DFT results

optB88-vdW//rev-vdW-DF2 predicts that cleavage of NH2* into NH* and H* on CsCl-structured RuSi(110) with Ru/Si termination and 14.4 preadsorbed Si per nm² (0.97 nm² surface supercell) (remark: the same calculation in rev-vdW-DF2 missed its lab check on clean surfaces' barriers; the surface itself rearranges) has an activation energy from the adsorbed reactant of 0.65 eV and a reverse activation barrier from the separately adsorbed products of 1.03 eV.

r2SCAN+rVV10//rev-vdW-DF2 gives the reaction Al(acac)(CH3)* → Al(CH3)* + acac* on Al/Ru-terminated RuAl(110) (acac: acetylacetonate) (remark: the same calculation in rev-vdW-DF2 missed its lab check; DFT didn't follow the whole path; the slab's lower magnetic state isn't used) an activation energy from the adsorbed reactant of 0.82 eV.

optB88-vdW//rev-vdW-DF2 gives dissociation of adsorbed cyclo[C(CH2CH2)CHCHCHCH] into cyclo[C(CH2CH)CHCHCHCH]* and H* on Ir(100) (remark: the same calculation in rev-vdW-DF2 missed its lab check) an activation energy from the adsorbed reactant of 0.22 eV.

r2SCAN+rVV10//rev-vdW-DF2 predicts that the reaction RhCp(CO)2* → Rh(cyclo[CCHCHCHCH])(CO)2* + H* on Rh(111) precovered with 7.6 CO per nm² (1.57 nm² surface supercell) (remark: the same calculation in rev-vdW-DF2 missed its lab check on clean surfaces' barriers; the slab's lower magnetic state isn't used) has an activation energy from the adsorbed reactant of 1.23 eV, an ETS − E(gas-phase reactant) of -2.18 eV and a transition-state destabilisation relative to the clean surface, both energies referenced to the gas (positive = less stable) of 1.03 eV.

rev-vdW-DF2 gives elimination of one N(CH3)2 ligand from surface-bound Al(N(CH3)2)2(ethylcyclopentadienyl), leaving Al(N(CH3)2)(ethylcyclopentadienyl)* and N(CH3)2* on the Al/Co-terminated (110) face of CoAl (remark: this method missed its lab check; an adsorbate's ring lies on the surface, and has nearly left its metal) an activation energy from the adsorbed reactant of 0.94 eV.

r2SCAN+rVV10//rev-vdW-DF2 gives ligand loss from adsorbed Mo(N(CH3)2)4 to adsorbed Mo(N(CH3)2)3 plus adsorbed N(CH3)2 on the (110) face of molybdenum precovered with 11.4 Si per nm² (1.75 nm² surface supercell) (remark: the same calculation in rev-vdW-DF2 missed its lab check on clean surfaces' barriers; includes a transfer of charge that depends on the cell, and is probably overstated; the surface itself rearranges; DFT didn't follow the whole path) an activation energy from the adsorbed reactant of 0.26 eV.

optB88-vdW//rev-vdW-DF2 predicts that the reaction HCl* → Cl* + H* on Al/Cu-terminated θ-CuAl2(101) (remark: the same calculation in rev-vdW-DF2 missed its lab check) has an activation energy from the adsorbed reactant of 0.10 eV and an ETS − E(gas-phase reactant) of -0.18 eV.

r2SCAN+rVV10//rev-vdW-DF2 gives SiI2(ads) → SiI(ads) + I(ads) on Ti5Si3(0001) with mixed Si/Ti termination (remark: the same calculation in rev-vdW-DF2 missed its lab check; run without spin, with rev-vdW-DF2's change with spin added; the program warned about an electronic state; further bonds break past the saddle) an activation energy from the adsorbed reactant of 1.09 eV and an ETS − E(gas-phase reactant) of -3.15 eV.

RPBE//rev-vdW-DF2 predicts that the reaction Al(CH3)3* → Al(CH3)2* + CH3* on Al/Ni-terminated NiAl(110) precovered with 1.2 dmap per nm² (1.64 nm² cell, dmap: 1-dimethylamino-2-propoxide) (remark: the layer rearranges into a lower form than its reference; counts from the reactant's rearranged layer; the top may be too high, as its layer is in a higher form than the reactant's; the search may have missed a lower arrangement of the layer) has an activation energy from the adsorbed reactant of 0.74 eV.

RPBE//rev-vdW-DF2 predicts that the HF* → F* + H* step on Si-terminated NbSi2(10-12) carrying a preadsorbed fluorine density of 16.3 per nm² (1.53 nm² surface supercell) (remark: the surface itself rearranges; the layer has a lower arrangement that the search missed; the barrier may be too high, as the path starts above the reactants' lowest state; the layer rearranges into a higher form than its reference, and a lower one may exist; may include a further rebuilding of the surface) has an activation energy from the adsorbed reactant of 1.67 eV.

rev-vdW-DF2 gives the reaction Hf(CH3O)(MeCp)2(CH3)* → Hf(CH3O)(MeCp)2(CH2)* + H* on Si-terminated HfSi(210) (axes b < c < a) (remark: this method missed its lab check) an activation energy from the adsorbed reactant of 1.34 eV and an ETS − E(gas-phase reactant) of -0.57 eV.

RPBE//rev-vdW-DF2 gives the reaction Ru(dmbd)(CO)3* → Ru(dmbd)(CO)2* + CO* on Ru(10-15) (dmbd: 2,3-dimethylbutadiene) (remark: an earlier saddle may be higher; it probably has a faster way to split) an activation energy from the adsorbed reactant of 0.25 eV and an ETS − E(gas-phase reactant) of -1.64 eV.